DFT results

Li4Au2GaAs [R3m], neutral Ga-site vacancy (V_Ga), 32-atom cell, μi = μi(pure element) by PBE (remark: doubtful: it includes the strain energy of another functional's geometry) => defect formation energy 1.29 eV
GaSBr [Pmmn], neutral Br self-interstitial (Br_i), 24-atom cell, μi = μi(pure element) by r2SCAN+D4 (remark: doubtful: it includes the strain energy of another functional's geometry) => defect formation energy 2.58 eV
BeCdZn2S4 [P3m1], neutral Zn-on-Cd antisite (Zn_Cd), 32-atom cell, μi = μi(pure element) by vdW-DF-C09 (remark: doubtful: it includes the strain energy of another functional's geometry) => defect formation energy -0.68 eV
IrWO5 [Amm2], neutral O-site vacancy (V_O) (next to 2 Ir and 1 W), 28-atom cell, μi = μi(pure element) by r2SCAN (remark: doubtful) => defect formation energy 2.64 eV
RuCu2Al6 [P-3m1], neutral Al-on-Ru antisite (Al_Ru), 36-atom cell, μi = μi(pure element) by SCAN (remark: doubtful: it includes the strain energy of another functional's geometry) => defect formation energy 1.49 eV
diantimony triselenide [Pnma], neutral Se-site vacancy (V_Se) (2-fold site), Sb-rich limit, 40-atom supercell by PBE+D3(BJ) => defect formation energy 1.24 eV
hafnium zirconate [Cmmm], neutral O self-interstitial (O_i), 24-atom cell, μi = μi(pure element) by PBEsol => defect formation energy 1.11 eV
chalcopyrite CuGaSe2 [I-42d], neutral Ga vacancy, 32-atom cell, from the pure elements by PET-MAD-S 1.6+D3(BJ) (machine-learned potential) => defect formation energy 2.54 eV
SnSi5C4Ge2 [P3m1], neutral Si-on-Ge antisite (Si_Ge) (3-fold site), 36-atom cell, μi = μi(pure element) by PBE => defect formation energy -0.34 eV
InGaAs2 [P1], neutral In-on-Ga antisite (site 1 of 3), 24-atom cell, from the pure elements by PBE+D3(BJ) (remark: doubtful: it includes the strain energy of another functional's geometry) => defect formation energy 0.26 eV
MgSn2O4 [Imma], neutral Mg vacancy, 28-atom cell, from the pure elements by LDA => defect formation energy 4.29 eV
SnGe3Si2N8 [Pm], neutral N interstitial, 28-atom cell, from the pure elements by PBEsol => defect formation energy 3.97 eV
GeSiO4 [Pmmm], neutral Si-on-Ge antisite (Si_Ge) (site 2 of 2), 36-atom cell, μi = μi(pure element) by PBEsol => defect formation energy -3.22 eV
Ru [Fm-3m], neutral Ru vacancy, 27-atom cell, from the pure elements by PBEsol => defect formation energy 2.78 eV
niobium monophosphide [I41md], neutral P-site vacancy (V_P), in-plane strain: +1% biaxial, plane: (001), cell size: 36 atoms, μ_P at the P-rich limit by SevenNet-0 (machine-learned potential) => defect formation energy 2.90 eV
WMoSe4 [P-6m2], neutral Mo vacancy, under +0.75% of biaxial strain in the (0001) plane, 24-atom cell, from the pure elements by LDA (remark: doubtful: it includes the strain energy of another functional's geometry) => defect formation energy 5.45 eV